According to PBEsol at r²SCAN's lattice, the (H_i–N_P) defect complex in zinc blende GaP (charge +1, C3v symmetry, local vibrational mode: the 3rd highest of 4, 2-fold degenerate) has a harmonic mode frequency ω (64-site supercell, Brillouin zone sampled at one point) of 445 cm⁻¹.
At the r²SCAN+rVV10 level, the band of the C-C stretch of CH2 bonded to C and Si (mixed with the rock of CH3 bonded to C; the higher in wavenumber of 2 such; one mode per cell) at the reacting site after the step N-H* + Si(nPr)(OMe)3 → N-Si(nPr)(OMe)2* + MeOH on β-Si3N4(0001) with 6.0 NH2/nm² and 6.0 NH/nm² (A_cell = 1.5 nm²) (remark: such values missed their lab check in r2SCAN+rVV10; the product may have lower forms) shows a harmonic wavenumber of 1080 cm⁻¹.
At the DFT-PBEsol level, the band of the antisymmetric C-H stretch of CH3 bonded to N (the highest in wavenumber of 3 such; 3 modes per cell) at the reacting site after the step Hf-O-H* + SiH(NMe2)3 → Hf-O-SiH(NMe2)2* + HNMe2 (earlier: HfCl4 binds at O-H and loses Cl as HCl, then H2O replaces the grafted group's Cl with OH, releasing HCl (three times)) on α-cristobalite SiO2(101) with 4.9 single silanols per nm² (1.6 nm² cell) (remark: such values missed their lab check in r2SCAN+rVV10; the product may have lower forms) shows an intensity-weighted centroid of the harmonic frequencies of 3034 cm⁻¹.
According to HSE06 at r²SCAN's lattice, the (N_O–Al_In) defect complex in bixbyite In2O3 (Ia-3, no. 206) (charge 0, C1 symmetry, local vibrational mode: the 3rd highest of 3, in a phonon gap) (remark: its lab check passed, but had no case like this) has a harmonic wavenumber of 272 cm⁻¹.
According to r²SCAN+rVV10, the band of the O-H stretch of OH bonded to Ga and Mo (one mode per cell) at the reacting site before the step O-MoO2Cl* + H2O → O-MoO2(OH)* + HCl (earlier: MoO2Cl2 binds at O-H and loses Cl as HCl) on OH-terminated amorphous InGaZnO4 (6.9 OH nm⁻²) (A_cell = 1.2 nm²) (remark: such values missed their lab check in r2SCAN+rVV10; one small patch, and a learned potential made the glass) has a harmonic wavenumber of 3806 cm⁻¹, a ν_anh (Morse estimate) of 3620 cm⁻¹ and a harmonic freq. (deuterated, H → D) of 2771 cm⁻¹.
According to PBEsol at r²SCAN's lattice, the (H_i–H_i) defect complex in zircon (ZrSiO4) (charge 0, C2 symmetry, local vibrational mode: the highest of 2, mainly a stretch of H-H) has a harmonic wavenumber of 4112 cm⁻¹.
At the DFT (r2SCAN) level, the (Be_i–B_Ga) defect complex in wurtzite GaN (charge +2, Cs symmetry, local vibrational mode: the 5th highest of 13) (remark: may lie within the host's longitudinal optical band) shows a harmonic wavenumber of 770 cm⁻¹ and a harmonic local-mode frequency with boron-10 substituted for the defect's boron-11 atom of 772 cm⁻¹.
According to r²SCAN+rVV10, the band of the Si-H stretch of SiH bonded to three Si (2 modes per cell) beside the reacting site before the step Si2H6(g) → SiH3* + SiH3* (at two bonded surface atoms (bare Ge and bare Ge)) on H-terminated Si(110) (apart from the reaction site) (A_cell = 1.3 nm²) has an intensity-weighted centroid of the harmonic frequencies of 2141 cm⁻¹, a ν_anh (Morse estimate) of 2061 cm⁻¹ and a harmonic freq. (deuterated, H → D) of 1539 cm⁻¹.